We ran MACE-MPA-0 (machine-learned potential) on TaW4Ru (No. 35) and found that its lowest optical phonon at the zone centre (negative if imaginary) is 47.17 cm⁻¹.
When HfTh2O3I6 (No. 8) is calculated with r2SCAN+D3(BJ), the hole mass (harmonic mean over directions) is 0.481 m_e, the highest zone-centre vibration of the computed cell is 488.7 cm⁻¹ and the energy of mixing from ThOI2 and HfOI2 in the R3m structure is 14.16 meV/atom.
We ran r²SCAN on KHBrI (Pm) and found that its lattice constant a is 4.872 Å, its lattice constant b is 4.702 Å, its lattice constant c is 6.885 Å, its density is 2.652 g/cm³, its mean distance to the nearest neighbour is 2.179 Å and its β of the conventional cell is 101.4 °.
We ran PBEsol on YGa2 (No. 194) (fixed CaGa2 cell) and found that its resistivity times mean free path, ρλ (in the basal plane) is 15.88 10⁻¹⁶ Ω m² and its resistivity times mean free path, ρλ (along c) is 11.88 10⁻¹⁶ Ω m².